Simulation summary

Compound; Space group; Case; Functional; Remark; Calculated energy gap [eV]
rhombohedral thallium bismuth telluride; R-3m; -; PBE0@PBE; -; 1.0
HfZrO4; I41/a; -; PBE0@PBE; -; 7.0
monoclinic Si₂GeSn; Pm; +1.5% (010) biaxial strain; WC; -; 0.0
cubic KLaHfTiO₆; F-43m; -; GGA-PBE; -; 2.3
AgCu2Sb; F-43m; at 6 GPa; r2SCAN meta-GGA; -; 0.0
rhombohedral TiNb₂Mo₃Co₇; R3m; -; PW91; -; 0.0
MoCo2Si; Fm-3m; on the lattice of CrCo2Si; vdW-DF-cx; -; 0.0
trigonal Ga₂AlP₃; P3m1; -2% [0001] uniaxial strain; PBE0@PBE; -; 2.7
tetragonal Ti₃CN₂; I4/mmm; keeping the Hf₃CN₂ lattice; GGA-PBEsol; -; 0.0
orthorhombic PZT 50/50; Pmm2; under 10 GPa; HSEsol; doubtful: the result may have an error that comes from the set-up or the analysis; 3.4
hexagonal Y₂InGaSe₆; P-6m2; -; SCAN; -; 0.0
trigonal CdMg₃O₄; P3m1; -; HSE06@PBE; -; 2.6
WMo2N3; P-3m1; +2% uniaxial strain along [0001], other dimensions held; r2SCAN meta-GGA; -; 0.0
trigonal Sc₂AlN₃; P-3m1; -; PW91+SOC; -; 0.4
OsSnSe; Pmn21; on the lattice of OsSnS; HSE06@PBE; -; 1.1
tetragonal B₃AsSb₂; I-4m2; -; GGA-PBEsol; -; 0.6